Crystal	Symmetry	Method	Result
TiNi₂P₂	P3̄m1, trigonal	MACE-MPA-0 (machine-learned potential)	bulk modulus 146 GPa
Hf₂B	R3̄m, rhombohedral	LDA	atomic volume 15.4 A^3/atom